| Formula | Functional | Result |
|---|---|---|
| Pt (111) (Fm-3m) on top of Ca2PI (0001) (R-3m) | r2SCAN+rVV10 | shortest nearest-neighbour distance across the interface 2.57 Å; interfacial dipole 0.954 eV |
| Im-3m Na(110) on P21212 Pd7Se4(010), fit 3 | r2SCAN+rVV10 | shortest nearest-neighbour distance across the interface 2.63 Å |